Simulation summary

crystal & symmetry & system & functional & energy in BEEF-vdW above the mixture of its competing phases [meV per atom] \\
\hline
Ag2SiS3 & P21/c & compare: mixture & BEEF-vdW against the same mixture relaxed again & 9 \\